compound  space group  system  method  remark  result
In8S3Se3Te2  Pm, no. 6  neutral H at an interstitial site (H_{i}), 32-atom host supercell  r2SCAN+D3(BJ)  -  largest displacement of a host atom 0.371 angstrom
ordered CdS0.5Se0.5  P3m1, no. 156  (11-20) face, 4.2 Å slab  DFT-PBEsol  -  EA 3.77 eV
LaO2  C2/m, no. 12  (010) face, 6.1 Å slab  DFT-r2SCAN  -  EA 0.87 eV
Ag2Cu3  -  (101)-oriented film, thickness of about 8 Å, with substitution of the outermost Ag by Ti  DFT-HSE06  -  near-Fermi-level density of states (DOS, window half-width ≈ 0.2 eV) 0.331 states/eV per atom; spin polarization near the Fermi level 6.91 %; largest on-site spin moment 1.608 μ_B
AsAuSr  P63/mmc, no. 194  Se atom occupying an As lattice site (Se_{As}), 1 in every 8 substituted  DFT-r2SCAN  -  substitutional energy 0.09 eV
IrTiZr  C2/m, no. 12  Y atom occupying a Zr lattice site (Y_{Zr}), 1 in every 12 substituted  DFT-HSE06  -  near-Fermi-level density of states (DOS, window half-width ≈ 0.4 eV) 0.559 states/eV per atom
BaCl4Pd  Pbcn, no. 60  Sb atom occupying a Pd lattice site (Sb_{Pd}), 1 in every 4 substituted  DFT-PBEsol  -  substitutional energy -0.11 eV
CuRh4  I4/m, no. 87  (110) face, 4.2 Å slab  DFT-r2SCAN  -  electron work function 4.68 eV
AuCo2Zr2  P4/mbm, no. 127  (100) face, 10.3 Å slab  EAM (force field)  -  surface energy 1.73 J/m2
MgScZr2  Pmm2  neutral Mg-on-Sc antisite, 32-atom cell, from the pure elements  DFT-r2SCAN  -  defect formation energy 0.19 eV
AsCaClZn  R-3m, no. 166  -  rVV10  -  E_form -1.38 eV/atom
Hf4ZnC2Sb  P-6m2  Ta substituting for Hf (site 1 of 2), 1 in 16  SOGGA  -  substitutional energy 0.75 eV
Zn2GeSiN4  Pm  neutral Si-on-Ge antisite, 32-atom cell  DFT-r2SCAN  -  calculated max. energy gap near EF 1.270 eV; calculated E_gap (HOMO-LUMO) 1.270 eV
Sc3Pd2Zn3  P-62m  (10-10) surface, 11.9 Å film  DFT-PBEsol  -  electron work function 3.55 eV
Ge3C  Imm2  -  DFT-PBEsol  -  E_form 0.42 eV/atom
NaCoF3  Cmcm  (110) surface, 11.4 Å film  DFT-r2SCAN  -  valence band maximum below the vacuum level 5.12 eV
AgSbSe3Sr  P21/m, no. 11  -  DFT-r2SCAN  -  aggregate shear-wave velocity VS 1.782 km s⁻¹; θD from the mean sound velocity 197.9 K
Bi3O2S4Sb  Cm, no. 8  -  DFT-HSE06  doubtful: it includes the strain energy of another functional's geometry  enthalpy of mixing ΔH_mix from the C2/m end members Bi2OS2 and Sb2OS2 23.20 meV atom⁻¹
AlIn2N4Sc  Amm2, no. 38  Zr atom occupying a Sc lattice site (Zr_{Sc}), 1 in every 4 substituted  MS-B86bl  doubtful: it includes the strain energy of another functional's geometry  substitutional energy 0.47 eV
In5NiRh4  P4/mmm, no. 123  (110) face, 4.4 Å slab  DFT-HSE06  -  near-Fermi-level density of states (DOS, window half-width ≈ 0.2 eV) 0.361 states/eV per atom
BaF5La  C2/c, no. 15  neutral Cu at an interstitial site (Cu_{i}), 28-atom host supercell  DFT-HSE06  -  largest displacement of a host atom 0.639 angstrom
Fe2Ni2PdPt2  C2/m, no. 12  -  PBEsol+DMFT  -  maximum long-time d-shell magnetic moment in the paramagnetic phase 2.665 μ_B; largest unscreened (instantaneous) d-shell local moment 2.865 μ_B
CN5Nb6  P-6m2, no. 187  P atom occupying a N lattice site (P_{N}) (site 2 of 3), 1 in every 20 substituted  SevenNet-l3i5 (machine-learned potential)  -  substitutional energy 2.37 eV
MnSn4Te5  I4, no. 79  (110) face, 20.7 Å slab  HSE12s  not the ground state  largest on-site spin moment 4.742 μ_B